DFT results

r2SCAN run on Sigma-5 (310)[001] symmetric tilt grain boundary in face-centred cubic Al finished: distance from the center of the largest interstitial hole to the nearest nucleus = 2.30 Å
a mean-field microkinetic model on rev-vdW-DF2 (worse than guessing on published processes) run on thermal-mode ALD Ru on Ru(0001) (precursor: Ru(Me-amd)2(CO)2, co-reactant: N2H4), doses: 10 Pa for 2 s then 100 Pa for 10 s, with 5 s purges, Me-amd: N,N'-dimethylacetamidinate (remark: this model missed its lab check; the model has no sink for the precursor's carbon, so any that stays limits growth; self-limited growth) finished: net number of Ru atoms deposited per unit area per cycle at 200 °C = 2.9 atoms/nm², net number of Ru atoms deposited per unit area per cycle at 300 °C = 4.0 atoms/nm², net number of Ru atoms deposited per unit area per cycle at 400 °C = 3.7 atoms/nm²
PBEsol ΔSCF on r²SCAN geometries run on cubic GaAs, nitrogen interstitial, charge +1, atom: As with 1 N at 1.90 Å and 3 Ga at 2.45 to 2.64 Å, 1.9 Å from the defect (remark: such values missed their lab check; one k-point can split like atoms by about 0.3 eV) finished: As 3d XPS chemical shift relative to the defect-free host = 0.91 eV
HSE06 run on alpha-Al2O3 [R-3c], interstitial oxygen next to the hydrogen interstitial, charge 0, spin 1/2, about C1 symmetry, nucleus: O with 2 Al at 1.80 to 1.89 Å and 1 O at 1.86 Å, part of the defect and with the most spin (remark: this charge is never the stable one) finished: ¹⁷O A-tensor eigenvalue of smallest magnitude = 37.0 MHz, ¹⁷O principal hyperfine coupling constant (middle by magnitude) = 37.3 MHz, oxygen-17 hyperfine interaction tensor eigenvalue farthest from zero = -274 MHz, core spin-polarisation contribution to A_iso(¹⁷O) = 88.0 MHz
r2SCAN run on InGaZnO4 [P2/m], hydrogen interstitial next to nitrogen substituting for oxygen, Ga and Zn ordered in rows, charge 0, on the O site with 2 Ga at 1.90 Å and 2 Zn at 1.99 to 2.34 Å, atom: N with 1 H at 1.02 Å, 2 Ga at 1.92 Å and 1 Zn at 2.01 Å, part of the defect finished: QTAIM atomic charge of N in the ground state = -1.50 e
ωB97M-V/SMD//B3LYP-D4 with no outer waters run on [VO(NH3)(H2O)4]²⁺(aq), six-coordinate octahedral, total spin 1/2 finished: orbital energy of the HOMO = -10.736 eV, orbital energy of the possibly diffuse LUMO = -0.104 eV, implicit solvation energy = -959.9 kJ mol⁻¹, dipole moment μ about the centre of mass = 10.93 D
PBEsol at r²SCAN's lattice run on diamond cubic Si [Fd-3m], Ga on Si's site next to interstitial C, charge -1, Cs symmetry finished: ⟨d(C–Si)⟩ (defect C, 3 neighbors, 64-site cell, 1 k-point) = 1.796 Å
ωB97X-D3(BJ) run on gaseous GaHF⁻, singlet, anion of: fluorohydridogallium finished: harm. freq. (mode 1/3, ascending) = 475 cm⁻¹, harm. freq. (mode 2/3, ascending) = 621 cm⁻¹, harm. freq. (mode 3/3, ascending) = 1307 cm⁻¹
B2GP-PLYP-D3(BJ)//ωB97X-D3(BJ) run on gas-phase dissociative electron attachment e⁻ + TaF5(PMe3) → TaF4(PMe3) + F⁻ (remark: not checked against measurements) finished: minimum energy thermochemically required for the reaction at 0 K = 2.92 eV
r²SCAN ΔSCF on r²SCAN+rVV10 geometries run on AlN(0001) with its top Al layer fully capped by NH2 and NH3 in a 3:1 ratio, O atom (in C5HF6O2, which has no bond to the surface; bonded to C; accepting an H bond from N; one of 2 alike) of reacted hexafluoroacetylacetone (enol) (split into C5HF6O2 (with no bond to the surface) and H (on N)), θ = 1.00 nm⁻² (remark: its lab check passed, but had no case like this; the slab has an unscreened polarization field; the slab's own field lowers the top's lines by roughly 0.55 eV against the substrate's; other products may be lower) finished: oxygen 1s ionisation energy referred to the adsorbate-free surface's vacuum level after calibration against a single measured line = 534.94 eV
LAK run on Rb5Cd2Tl11 [Amm2], r2SCAN structure, axes a < c < b finished: average Fermi velocity = 6.35 ×10⁵ m/s
r²SCAN+rVV10 run on wurtzite Al0.67Sc0.33N with C and O substituting for 2.08% and 2.08% of the anions, respectively, zero pressure, one Al32Sc16CN46O SQS, single-domain state finished: frozen-ion piezoelectric constant e33 = -0.50 C/m2, internal-strain contribution to the piezoelectric constant e33 = 3.03 C/m2, frozen-ion elastic constant C33 = 361 GPa
r²SCAN+rVV10 run on layer-ordered wurtzite AlN with dopants filling adjoining basal planes in succession (Mg on 12.5% and Hf on 12.5% of all cation sites), fully relaxed Al36Mg6Hf6N48 supercell finished: effective CN of N = 3.9, mean bond length around N = 1.931 Å
RPBE//r²SCAN+rVV10 run on copper (111) surface, bare before adsorption, with 4.6 × 10¹⁴ Cl atoms/cm² adsorbed, 0.66 nm² surface cell (remark: r2SCAN+rVV10 missed its lab check on level shifts) finished: WF = 4.99 eV, ΔΦ relative to the unmodified surface = 0.33 eV
transition-state theory on optB88-vdW//r²SCAN+rVV10 run on amorphous TiO2 with 4.1×10¹⁴ OH/cm², reaction MoO2Cl2 → MoO2Cl* + Cl*, 1.46 nm² supercell, gas pressure 10 Pa (remark: r2SCAN+rVV10 missed its lab check on sticking probabilities; one patch of a glass that a learned potential made; the product can fall back, so it assumes a further step that takes 1 s; with estimated vibrations) finished: log10(net TOF / s⁻¹) at 150 °C, without competing reactions = -2.9, log10(net TOF / s⁻¹) at 250 °C, without competing reactions = -4.9, log10(net TOF / s⁻¹) at 350 °C, without competing reactions = -6.4, log10(net TOF / s⁻¹) at 450 °C, without competing reactions = -7.4
LDA run on LaInO3 ilmenite, fully optimized at 0 GPa (remark: not checked against measurements; the ilmenite-type cell's phonons weren't tested) finished: E − E_perovskite = 540.7 meV per formula unit
RPA@PBEsol//r²SCAN+rVV10 run on atomic O adsorbed on θ-TaN(0001), with a full layer of NH in the places of the next N, θ = 1.12 nm⁻² (remark: not checked against measurements; an idealized termination; a bond of the surface opens) finished: E_slab+ads − E_slab − E_ads,free = -4.34 eV
r2SCAN run on HfZrO4 [Pc], interstitial oxygen next to the hydrogen interstitial, polar orthorhombic phase, Hf and Zr in alternate (001) planes, charge +1, on the O site with 2 Zr at 2.04 to 2.16 Å and 1 Hf at 2.13 Å, atom: O with 1 O at 1.45 Å, 2 Hf at 2.10 to 2.74 Å and 2 Zr at 2.18 to 2.75 Å, bonded to the defect's own O finished: QTAIM atomic charge of O in the ground state = -0.69 e, defect-induced change in the Bader charge on oxygen = 0.63 e
PW6B95-D3(BJ)//ωB97X-D3(BJ) run on RhCl3···HI precursor complex on the gas-phase oxidative-addition pathway to RhHCl3I, singlet state (remark: not checked against measurements; a ground state's spin is unsure) finished: ΔH_298 with respect to the isolated reactants = -54.0 kJ mol⁻¹
HSE06 on r²SCAN+rVV10 geometries run on 180° wall between polar domains on the (10-10) plane of wurtzite ZnSe, IDB* boundary on {10-10}, +3% equibiaxial strain ⊥ c (remark: not checked against measurements; small changes of the gap are unreliable) finished: calculated electronic band gap (of a single domain, on the supercell's k-mesh) = 2.14 eV, calculated electronic band gap (with the walls, on the supercell's k-mesh) = 2.12 eV, ΔEv (relative to single domain) = 0.03 eV, ΔEc relative to a single domain = 0.01 eV
r2SCAN run on interstitial O in amorphous Ga-Zn oxide (Ga:Zn = 1:2), at a site where it rests at charge 0 as a peroxide ion, with O bonded to Zn at 1.92 Å, Zn at 2.08 Å, and O bonded to Ga at 1.88 Å, Zn at 2.03 Å, Fermi level at the conduction band minimum, against ½O2 (remark: a learned potential made the glass; not checked against measurements, and a related check on crystals missed; one site in one model) finished: formation energy in charge state 0 = 0.82 eV
ωB97M-V//ωB97X-D3(BJ) run on complex of In(C2H5)F2 with Al(C2H5)2F formed when InF3 and Al(C2H5)3 exchange ligands in the gas phase, singlet state (remark: not checked against measurements) finished: ΔH_298 with respect to the isolated reactants = -367.7 kJ mol⁻¹
ωB97M-V/SMD//B3LYP-D4 run on transition state in the aqueous cleavage of the Al-O bond of Al(OH)F(H2O)-OAl(OH)2(H2O) (a cluster model of Al2O3) by acid hydrolysis with H3O⁺, 3 further explicit waters, etchant at 1 mol/L, hydrolysis; at this point: Al-O breaks finished: Al-O WBO (bond to leaving group) = 0.09, IAO atomic charge at the Al centre = 1.57 e, IAO-derived partial atomic charge on the O being displaced = -0.90 e
rev-vdW-DF2 run on an adlayer of atomic Mo on Mo(321), 1.11 nm² cell finished: φ (coverage 16.2 nm⁻²) = 4.45 eV, average QTAIM (Bader) charge per adsorbate at 16.2 nm⁻² = -0.05 e
r²SCAN+rVV10 run on W replacing Ti at the 180° (100) DW in tetragonal-phase PbTiO3, biaxially clamped to SrTiO3 along a and b, defect charge state +2, located at (0.5, 0.5, 0.5) of the paraelectric parent cell, periodic wall area 65 Å² per defect finished: distance from W to its nearest bonded neighbor at the lowest-energy domain-wall site = 1.79 Å, Bader charge on W at the lowest-energy domain-wall site = 3.11 e, shortest bond distance around W in the more stable domain = 1.79 Å, net Bader charge of W in the lower-energy domain = 3.11 e
r²SCAN + T-matrix and Boltzmann transport run on beta-Si3N4, lithium substituting for silicon, charge state -3, free-carrier scattering neglected, defect concentration 1 × 10²⁰ cm⁻³ (remark: this method missed its lab check on dopants that give free carriers; the defect's scattering is probably a little low; this method makes the pure crystal's conductivity far too high) finished: mean phonon-defect scattering rate τ⁻¹ at a frequency of 2 THz = 0.80 ns⁻¹, mean phonon-defect scattering rate τ⁻¹ at a frequency of 3 THz = 9.1 ns⁻¹, mean phonon-defect scattering rate τ⁻¹ at a frequency of 4 THz = 12 ns⁻¹, mean phonon-defect scattering rate τ⁻¹ at a frequency of 6 THz = 120 ns⁻¹, mean phonon-defect scattering rate τ⁻¹ at a frequency of 8 THz = 170 ns⁻¹, mean phonon-defect scattering rate τ⁻¹ at a frequency of 12 THz = 130 ns⁻¹
PBEsol (partly with r²SCAN force constants) + T-matrix and Boltzmann transport run on zinc-blende AlAs [F-43m], O on As's site, charge -1, O relaxed off the site, no free-carrier scattering (remark: the same calculation in r2SCAN missed its lab check on dopants that give free carriers; the defect's scattering is probably a little low) finished: n_defect for a 10% reduction in κL at 300 K = 4.4e+18 per cm³, n_defect for a 50% reduction in κL at 300 K = 5.4e+19 per cm³
RPBE on rescaled r²SCAN geometries run on an extra H atom in amorphous WSi2, mean over cells, without zero-point energy (remark: not checked against measurements; a cell of the glass isn't fully settled; the chain of hops may not join up in DFT; for H in metallic glasses such barriers are mostly above the measured ones; a learned potential made the glass) finished: overall activation barrier per atom for permeation from H2 in the gas phase = 1.13 eV, activation barrier for diffusion = 0.98 eV
r²SCAN+rVV10//rev-vdW-DF2 run on Al(CH3)3 adsorbed on the Ni (111) facet (remark: the same calculation in rev-vdW-DF2 missed its lab check on binding energies; some starts fell apart, so it may be short-lived) finished: Gibbs adsorption energy within the harmonic approximation at 200 °C and 10 Pa = -0.38 eV, Gibbs adsorption energy within the harmonic approximation at 300 °C and 10 Pa = -0.11 eV, Gibbs adsorption energy within the harmonic approximation at 400 °C and 10 Pa = 0.16 eV
HSE06 run on single H trapped at an O vacancy in amorphous In–Zn–O with an In:Zn cation ratio of 1:5, average of 7 sites, each coordinated by 4 Zn (remark: a learned potential made the glass; not checked against measurements; in r2SCAN it would probably ionise first at some sites) finished: easiest single-hop barrier for conversion of metal-bound hydrogen to hydroxyl, charge state +1 = 1.39 eV
r²SCAN+rVV10 run on free-standing HfO2 slab (parent phase: monoclinic P21/c, orientation: (001), cation layers: 6), after in-plane lattice relaxation, areas referred to the as-cut slab, bare surfaces (remark: this method missed its lab check) finished: (d_1,2 − d_bulk)/d_bulk for cation planes numbered from the surface (mean over both sides of the slab) = 0.3 %, (d_2,3 − d_bulk)/d_bulk for cation planes numbered from the surface (mean over both sides of the slab) = 4.4 %, (d_3,4 − d_bulk)/d_bulk for cation planes numbered from the surface (mean over both sides of the slab) = 1.0 %
r²SCAN-D4//ωB97X-D3(BJ) run on reaction CF3CF=CH2(g) + e⁻ → CF3CFCH⁻(g) + H(g), parent molecule: 2,3,3,3-tetrafluoropropene (remark: not checked against measurements) finished: minimum energy thermochemically required for the reaction at 0 K = 2.61 eV